First-principles data

Calculations on an N dangling bond (back-bonded to two Si) near the nitrided SiO2/Si(001) interface (2.0 Å into the amorphous SiO2 from interface 2) with hybrid DFT (HSE06) (remark: one site in one model; one charge is only metastable; this method missed its lab check) yield a Fermi energy relative to the Si VBM at which charge states 0 and -1 are equally stable of -0.24 eV, an Ec − E(0/-1), Si of 1.36 eV, a (0/-1) charge transition level above the a-SiO2 VBM of 3.54 eV and a depth of the (0/-1) defect level below the conduction band edge of amorphous SiO2 of 3.93 eV.

Calculations on missing O atom near the interface of a Si4O5N2 film on Si(001) (0.6 Å into the amorphous Si4O5N2 from interface 1, at a site bonded to 2 Si) with TASK (remark: one site in one model; one charge is only metastable; the same calculation in HSE06 missed its lab check) yield a Fermi energy relative to the Si VBM at which charge states +2 and +1 are equally stable of -0.42 eV, a Fermi energy relative to the Si VBM at which charge states +2 and 0 are equally stable of -0.67 eV, a Fermi energy relative to the Si VBM at which charge states +1 and 0 are equally stable of -0.92 eV, a Fermi energy relative to the Si VBM at which charge states 0 and -1 are equally stable of 1.35 eV and a Fermi energy relative to the Si VBM at which charge states -1 and -2 are equally stable of 1.97 eV.

With DFT (r2SCAN), we obtain for interstitial H near the interfaces of Hf0.5Zr0.5O2 on an interfacial SiO2 layer on Si(001) (2.8 Å into the amorphous SiO2 from interface 3, the second interface of SiO2 with Hf0.5Zr0.5O2, bonded to 1 O at charge +1, bonded to 1 Si at charge -1) (remark: one site in one model; includes a wider rearrangement of the stack; the same calculation in HSE06 missed its lab check) a Fermi energy relative to the Si VBM at which charge states +1 and -1 are equally stable of 0.38 eV.

Calculations on an O vacancy near the interface of HfO2 on Si(001) (0.3 Å into the amorphous HfO2 from interface 1, the upper (001) face of Si against HfO2) with TASK (remark: one site in one model; one charge is only metastable; a lower structure may be missing; the same calculation in HSE06 missed its lab check) yield a Fermi energy relative to the Si VBM at which charge states +2 and +1 are equally stable of -0.20 eV.

Calculations on missing N atom near the interface of a Si2N2O film on Si(001) (3.2 Å into the amorphous Si2N2O from interface 2, at a site bonded to 3 Si) with TASK (remark: one site in one model; the same calculation in HSE06 missed its lab check) yield a Fermi energy relative to the Si VBM at which charge states +1 and -1 are equally stable of 0.69 eV.

With TASK, we obtain for a Si vacancy near the interface of Si3N4 on Si(001) (3.8 Å into the Si from interface 1) (remark: one site in one model; one charge is only metastable; the defect moves or rebonds away from this site; includes a wider rearrangement of the stack; the same calculation in HSE06 missed its lab check) a Fermi energy relative to the Si VBM at which charge states +2 and 0 are equally stable of -0.08 eV.

With hybrid DFT (HSE06), we obtain for interstitial H near the interface of HfO2/SiO2 on Si(110) (2.7 Å into the amorphous SiO2 from interface 3, the second interface of SiO2 with HfO2, bonded to 1 O at charge +1, bonded to 1 Hf at charge -1) (remark: one site in one model; one charge is only metastable; its depth differs with its charge; this method missed its lab check) a Fermi energy relative to the Si VBM at which charge states 0 and -1 are equally stable of -0.02 eV, an Ec − E(0/-1), Si of 1.14 eV, a (0/-1) charge transition level above the a-HfO2 VBM of 2.57 eV, a depth of the (0/-1) defect level below the conduction band edge of amorphous HfO2 of 2.98 eV, a (0/-1) charge transition level above the a-SiO2 VBM of 3.40 eV and a depth of the (0/-1) defect level below the conduction band edge of amorphous SiO2 of 4.07 eV.

Calculations on a Si dangling bond back-bonded to three Si atoms near the interface of a Si(001)/SiO2/Al2O3 stack (0.5 Å into the Si from interface 1, the upper (001) face of Si against SiO2) with hybrid DFT (HSE06) (remark: one site in one model; this method failed its lab check) yield a Fermi energy relative to the Si VBM at which charge states 0 and -1 are equally stable of 0.79 eV, an Ec − E(0/-1), Si of 0.34 eV, a (0/-1) charge transition level above the a-SiO2 VBM of 4.60 eV, a depth of the (0/-1) defect level below the conduction band edge of amorphous SiO2 of 2.87 eV, a (0/-1) charge transition level above the a-Al2O3 VBM of 4.21 eV and a depth of the (0/-1) defect level below the conduction band edge of amorphous Al2O3 of 1.23 eV.

Calculations on H_i close to the Si(001)–Al2O3 boundary (0.2 Å into the Si from interface 2, the lower (001) face of Si against Al2O3, bonded to 1 O at charge +1, bonded to 1 Si at charge -1) with hybrid DFT (HSE06) (remark: one site in one model; this method missed its lab check) yield a Fermi energy relative to the Si VBM at which charge states +1 and -1 are equally stable of 0.66 eV, an Ec − E(+1/-1), Si of 0.46 eV, a (+1/-1) charge transition level above the a-Al2O3 VBM of 4.09 eV and a depth of the (+1/-1) defect level below the conduction band edge of amorphous Al2O3 of 1.35 eV.

Calculations on H_i near the pseudomorphic Si0.5Ge0.5/Si(001) interface (4.1 Å into the Si from interface 1, bonded to 2 Si at charge +1, bonded to 1 Si at charge -1) with hybrid DFT (HSE06) (remark: one site in one model; a metastable level; this method missed its lab check) yield a Fermi energy relative to the Si VBM at which charge states 0 and -1 are equally stable of 0.64 eV and an Ec − E(0/-1), Si of 0.49 eV.